Computed values

Compound; Symmetry; Method; Average nearest-neighbor distance around Au (CN = 2) [angstrom]
Fr4AgAu3S4; C2/m; r2SCAN meta-GGA; 2.324